{"compound": "4H-SiC", "space_group": "#186", "system": "point defect Taᵢ, 4H polytype, charge +3, atom: Ta with 6 C at 1.93 to 2.64 Å and 5 Si at 2.27 to 2.50 Å, part of the defect", "method": "PBEsol ΔSCF on r2SCAN geometries", "remark": "such values missed their lab check, which had only other elements; the frozen core may make Ta's shifts 10 to 20% too large", "Ta 4f BE shift referenced to the tantalum-on-silicon defect with charge +1 [eV]": -0.28}
{"compound": "tetragonal rutile SnO₂", "system": "Ta_Sn-N_O pair, charge 0, atom: Ta with 1 N at 1.89 Å and 5 O at 2.01 to 2.15 Å, part of the defect", "method": "r2SCAN ΔSCF", "remark": "such values missed their lab check, which had only other elements; the frozen core may make Ta's shifts 10 to 20% too large", "Ta 4f BE shift referenced to the tantalum-on-tin defect with charge +1 [eV]": -1.24, "initial-state component of the Ta 4f XPS chemical shift, referenced to tantalum substituting for tin in the +1 charge state [eV]": -1.18, "final-state component of the Ta 4f CLS (vs. Ta_Sn with q = +1) [eV]": -0.06}